Q: What does GW (G₀W₀@r2SCAN) give for La2MgPtO6 (P21/c, No. 14)?
A: The calculated band gap is 4.21 eV.

Q: What does r2SCAN+U give for Mn2(PO4)(P2O7) (P-1, No. 2)?
A: The calculated band gap is 0.62 eV.

Task: estimate the hybrid DFT (HSE06) result for SrCo4As12 (Im-3, No. 204).
Answer: calculated band gap 0.00 eV

Task: estimate the r2SCAN+rVV10 result for C18H10N2SSe (Pmn21, No. 31).
Answer: calculated band gap 2.23 eV

Task: estimate the hybrid DFT (HSE06) result for GePN3 (P21).
Answer: calculated band gap 5.49 eV

Q: What does hybrid DFT (HSE06) give for CsNa(NH2)2 (P3221)?
A: The calculated band gap is 3.31 eV.

Q: What does hybrid DFT (HSE06) give for Rb3Tm(BO3)2 (P-3m1, No. 164) (remark: 4f levels left out)?
A: The calculated band gap is 4.34 eV.

Task: estimate the DFT (r2SCAN) result for ordered ScHf0.5Zr1.5N3 (C2/m, No. 12).
Answer: calculated band gap 0.00 eV

Task: estimate the hybrid DFT (HSE06) result for Rb2Ag2ZrS4 (C222, No. 21).
Answer: calculated band gap 2.96 eV

Q: What does r2SCAN+U give for FePO4 (P-1, No. 2)?
A: The calculated band gap is 2.96 eV.

Task: estimate the hybrid DFT (HSE06) result for Sr2TiO(PO4)2 (Cc, No. 9).
Answer: calculated band gap 4.54 eV

Task: estimate the hybrid DFT (HSE06) result for ordered Mg0.5Zn1.5PtSi (P3m1, No. 156).
Answer: calculated band gap 0.00 eV